Simulation summary

We ran r²SCAN on ZnRu5Nb2B2 [P4/mbm] and found that its mean imaginary part of the interband dielectric function from 800 to 2500 nm is 24.
When SnAgDy [P6_3mc] is calculated with r²SCAN, the mean imaginary part of the interband dielectric function from 800 to 2500 nm is 12.
We ran r²SCAN on YZrIr [Pnma] and found that its mean imaginary part of the interband dielectric function from 800 to 2500 nm is 30.
When TaHfC [Pnma] is calculated with r²SCAN, the mean imaginary part of the interband dielectric function from 800 to 2500 nm is 23.
When Ni4ZrSc2Ge2Si2 [Immm] is calculated with r²SCAN, the mean imaginary part of the interband dielectric function from 800 to 2500 nm is 29.
When SnAu3Ag2 [Cmmm] is calculated with r²SCAN, the mean imaginary part of the interband dielectric function from 800 to 2500 nm is 45.
We ran r²SCAN on Ga3AuLa2 [Pmm2] and found that its mean imaginary part of the interband dielectric function from 800 to 2500 nm is 34.
We ran r²SCAN on PtPdV2 [Cmmm] and found that its mean imaginary part of the interband dielectric function from 800 to 2500 nm is 39.
We ran r²SCAN on MgTb2 [I4/mmm] and found that its mean imaginary part of the interband dielectric function from 800 to 2500 nm is 35.
When In6Pd4Ca [I-42m] is calculated with r²SCAN, the mean imaginary part of the interband dielectric function from 800 to 2500 nm is 31.
We ran r²SCAN on Y4PtSe2S [P2/m] and found that its mean imaginary part of the interband dielectric function from 800 to 2500 nm is 20.
When Rh2SmB2C [I4/mmm] is calculated with r²SCAN, the mean imaginary part of the interband dielectric function from 800 to 2500 nm is 23.